Computed values

| Compound | System | Theory | Remark | Result |
|---|---|---|---|---|
| bare TiN(100) surface | reaction [C4H9S]* + RuCp2 → C5H5* + [C4H9S]Ru(C5H5) (RuCp2 = bis(cyclopentadienyl)ruthenium) at a full inhibitor layer of butanethiol (bound by BuSH → C4H9S* + ½ H2; 5.6 per nm²), less one molecule per cell,, supercell area 1.78 nm², p_gas = 10 Pa | transition-state theory on r2SCAN+rVV10 | not checked against measurements; from a constrained structure, not a true saddle; the reference layer relaxed to a lower form; with estimated vibrations | log10 of the prefactor of the reaction from the adsorbed state in s⁻¹ at 250 °C 12.8; log10(k/s⁻¹) from the adsorbed state at 250 °C -30.5 |
| amorphous SiO₂ surface with an OH density of 4.1 nm⁻² | reaction [CHO2]* + MoO2Cl2 → Cl* + [CHO2]MoO2Cl at a full inhibitor layer of HCOOH (bound by HCOOH + OH* → CHO2* + H2O; 4.1 per nm²), less one molecule per cell,, supercell area 1.45 nm², p_gas = 10 Pa | transition-state theory on r2SCAN+rVV10 | not checked against measurements; one patch of a glass that a learned potential made; the slab has a lower form; with estimated vibrations | log10 of the prefactor of the reaction from the adsorbed state in s⁻¹ at 400 °C 13.2; log10(k/s⁻¹) from the adsorbed state at 400 °C 0.6 |
| native cobalt oxide, modelled as wurtzite CoO(0001) with 5.7 bridging OH/nm² | reaction [C2H3O2]* + Ru(EtCp)2 → EtCp* + [C2H3O2]Ru(EtCp)* (Ru(EtCp)2 = bis(ethylcyclopentadienyl)ruthenium) at a full inhibitor layer of acetic acid (bound by AcOH + OH* → C2H3O2* + H2O; 5.7 per nm²), less one molecule per cell,, supercell area 1.40 nm², p_gas = 10 Pa | transition-state theory on r2SCAN+rVV10 | not checked against measurements; from a constrained structure, not a true saddle; with estimated vibrations | log10 of the prefactor of the reaction from the adsorbed state in s⁻¹ at 250 °C 12.7; log10(k/s⁻¹) from the adsorbed state at 250 °C -30.2 |
| amorphous Ta₂O₅ surface with an OH density of 4.7 nm⁻² | reaction O-H* + MoO2(acac)2 → O-MoO(OH)(acac)2* (MoO2(acac)2 = bis(acetylacetonato)dioxomolybdenum), supercell area 1.27 nm², p_gas = 10 Pa | transition-state theory on r2SCAN+rVV10 | this method missed its lab check on sticking probabilities; one patch of a glass that a learned potential made; the slab has a lower form; with estimated vibrations | log10 of the prefactor of the reaction from the adsorbed state in s⁻¹ at 250 °C 12.7; log10(k/s⁻¹) from the adsorbed state at 250 °C 3.8 |